| crystal | case | theory | remark | result |
|---|---|---|---|---|
| Zn_3/RuAl(110) (clean surface) | lowest-energy 3D or upright configuration | GGA-PBEsol | - | shortest Zn-Zn distance within the cluster 2.54 Å; shortest distance to a surface Ru atom 2.49 Å; net Bader charge on the cluster 0.21 e; net Hirshfeld spin moment on the cluster 0.0 μB; adhesion energy against the free cluster frozen in this shape (positive if bound) 4.34 eV |
| Zn_5/ML-MoTe₂ (ML = monolayer) | lowest-energy 2D structure, lying flat | r2SCAN+rVV10 | - | shortest Zn-Zn distance within the cluster 2.53 Å; shortest distance to a surface Te atom 3.07 Å; net Bader charge on the cluster 0.26 e; net Hirshfeld spin moment on the cluster 0.0 μB; adhesion energy against the free cluster frozen in this shape (positive if bound) 1.84 eV |
| Zn_6/MgO(100) (clean surface) | lowest-energy 2D structure, lying flat | r2SCAN+rVV10 | the flat form isn't level | shortest Zn-Zn distance within the cluster 2.48 Å; shortest distance to a surface O atom 2.17 Å; net Bader charge on the cluster -0.22 e; net Hirshfeld spin moment on the cluster 0.0 μB; adhesion energy against the free cluster frozen in this shape (positive if bound) 2.22 eV |